Computed values

Task: estimate the r2SCAN result for Ru2ZnSn (Fm-3m).
Answer: interband contribution to ε2 at 3 eV 9.9 and interband contribution to ε2 at 5 eV 4.0

Q: What does r2SCAN give for Pd4AuB (C2/c)?
A: The interband contribution to ε2 at 3 eV is 10 and the interband contribution to ε2 at 5 eV is 5.8.